First-principles data

Calculations on ordered Ta$_{0.5}$Nb$_{0.5}$O$_2$F (#44) with GGA-PBEsol yield an energy of mixing from TaO2F and NbO2F in the Imma structure of -2.086 meV/atom.